First-principles data

Ba2SnTiO6 [No. 225] by r2SCAN => structural energy difference relative to the P4/mmm form -7.01 meV atom⁻¹
Ba2ZrTiO6 [No. 25] by RPBE => structural energy difference relative to the P4/mmm form 0.00 meV atom⁻¹
Sr2SnTiO6 [P4/mmm], started as P4mm by r2SCAN => structural energy difference relative to the P4/mmm form 0.00 meV atom⁻¹
Sr2ZrNbO6 [I4/m] by MACE-MPA-0 (machine-learned potential) => structural energy difference relative to the P4/mmm form -23.02 meV atom⁻¹
CsCl-type PtMn by SevenNet-l3i5 (machine-learned potential) (remark: not the ground state) => structural energy difference relative to the P4/mmm form 6.87 meV atom⁻¹
BaPd2P2 [I4/mmm], started as C2/m by PBEsol => structural energy difference relative to the P4/mmm form 6.45 meV atom⁻¹
CaBaZr2O6 [P4mm] by PBE => structural energy difference relative to the P4/mmm form -7.31 meV atom⁻¹
Pb2ZrTiO6 [No. 123], relaxed from Cmmm by SevenNet-l3i5 (machine-learned potential) => structural energy difference relative to the P4/mmm form 0.00 meV atom⁻¹
CuCl2 [No. 225] by LDA (remark: doubtful: it includes the strain energy of another functional's geometry) => structural energy difference relative to the P4/mmm form 187.6 meV atom⁻¹
Sr2PbNbO6 [No. 99] by MACE-MPA-0 (machine-learned potential) => structural energy difference relative to the P4/mmm form -59.15 meV atom⁻¹
PbSrHf2O6 [Pmm2] by PBEsol => structural energy difference relative to the P4/mmm form -19.14 meV atom⁻¹
LiCuH2 [No. 166], relaxed from R-3m by r²SCAN+D3(BJ) (remark: doubtful: it includes the strain energy of another functional's geometry) => structural energy difference relative to the P4/mmm form 7.79 meV atom⁻¹